According to HSE06, Re on the Al site in Ga7AlAs8 (F-43m, cubic) (an ordered alloy) has a nearest-neighbor Re-As distance (charge state +1) of 2.40 Å, an off-centre displacement of the Re atom at charge +1 of 0.02 Å, a nearest-neighbor Re-As distance (charge state 0) of 2.39 Å and an off-centre displacement of the Re atom at charge 0 of 0.01 Å.